Simulation summary

PBEsol gives Co1 Fe7 (I4/mmm) a lowest zone-centre optic mode frequency (negative when imaginary) of 210.0 1/cm. PET-OMat-S (machine-learned potential) predicts that Ag1 Al3 Ti2 (P3m1) has a lowest zone-centre optic mode frequency (negative when imaginary) of 47.63 1/cm. PBEsol predicts that Co5 Cu1 Ti4 (P4/mmm) has a lowest zone-centre optic mode frequency (negative when imaginary) of 68.81 1/cm. PBEsol gives Cu1 Ga2 La1 Zn1 (I-4m2) a lowest zone-centre optic mode frequency (negative when imaginary) of 51.57 1/cm. MACE-MPA-0 (machine-learned potential) predicts that Au3 Ga1 Sn1 (P2₁/m) has a lowest zone-centre optic mode frequency (negative when imaginary) of 26.07 1/cm. PET-MAD-S 1.6 (machine-learned potential) gives Bi2 Cs1 Rb1 S4 (C2) a lowest zone-centre optic mode frequency (negative when imaginary) of 27.56 1/cm. PBEsol gives Cd4 Hg1 S2 Se3 (R3m) a lowest zone-centre optic mode frequency (negative when imaginary) of 19.98 1/cm. PET-OMAD-S (machine-learned potential) gives V2AuS4 (Imm2) a lowest zone-centre optic mode frequency (negative when imaginary) of 65.46 1/cm.